{"formula": "YbPt3", "sg": "Pm-3m", "xc": "r²SCAN+rVV10", "density of states within about 0.2 eV of the Fermi energy [states/eV per atom]": 0.917, "⟨vF⟩ [10⁵ m/s]": 4.236}
{"formula": "TiVWMn", "sg": "F4̄3m, #216", "case": "(110) surface, 10.6 Å thick film", "xc": "r2SCAN", "vacuum work function [eV]": 4.62}
{"formula": "B2 ScIr", "case": "(110) surface, 9.0 Å thick film", "xc": "r2SCAN", "remark": "doubtful", "vacuum work function [eV]": 4.27}
{"formula": "Mg₄RhAu₂Ag", "sg": "R3̄m, #166", "xc": "r2SCAN", "volume per atom [A^3/atom]": 16.8}
{"formula": "MgZr₂N₃", "sg": "Pnma, #62", "case": "(001) surface, 9.5 Å thick film", "xc": "HSE06", "remark": "doubtful: it includes the strain energy of another functional's geometry", "surface energy σ [J/m²]": 2.53}
{"formula": "LaOH", "sg": "R3̄m, #166", "xc": "HSE06", "unit-cell parameter a [Å]": 4.027, "cell parameter along the c axis [Å]": 20.01}
{"formula": "CrMo₂CN₂", "sg": "P6̄m2, #187", "case": "substitutional selenium on the nitrogen site, site fraction 1/8", "xc": "MACE-MPA-0 (machine-learned potential)", "ΔE_sub [eV]": 2.89}
{"formula": "La₃FeAl₃Si₂", "sg": "P31m, #157", "case": "substitutional germanium on the silicon site, site fraction 1/6", "xc": "LDA", "density of states within about 0.4 eV of the Fermi energy [states/eV per atom]": 0.565}
{"formula": "ordered Mg₀.₄Cd₀.₆S₀.₈Se₀.₂", "sg": "R3m, #160", "case": "(112̄0) surface, 8.2 Å thick film", "xc": "rev-vdW-DF2", "electron affinity (EA) [eV]": 4.21}
{"formula": "CuGeF₆", "sg": "P1̄, #2", "case": "neutral copper on the germanium site, 32-atom supercell", "xc": "r2SCAN", "maximum local spin moment [μ_B]": 1.188}
{"formula": "Zn2PBr", "sg": "I-42d", "xc": "r2SCAN", "volume per atom [A^3/atom]": 23.4}
{"formula": "ordered In₀.₈Al₀.₂As₀.₂Sb₀.₈", "sg": "Imm2, #44", "case": "substitutional tin on the antimony site (site 2 of 4), site fraction 1/12", "xc": "HSE06", "ΔE_sub [eV]": 1.17}